DFT results

We ran HSE06 on Sr2MoWO8 (I-4m2) and found that its mixing enthalpy with respect to I41/amd SrWO4 and I41/amd SrMoO4 is 0.061 meV/atom.